Computed values

Calculations on AlN (No. 160) (at T = 300 K) with r2SCAN yield a frequency ω at which the normalized cumulative κL of 100 nm grains reaches 50% of 278 cm^-1 and a frequency ω at which the normalized cumulative κL of 100 nm grains reaches 90% of 459 cm^-1. Calculations on C2MnO6 (No. 14) (at T = 300 K) with r2SCAN+U yield a frequency ω at which the normalized cumulative κL of 100 nm grains reaches 50% of 106 cm^-1 and a frequency ω at which the normalized cumulative κL of 100 nm grains reaches 90% of 248 cm^-1.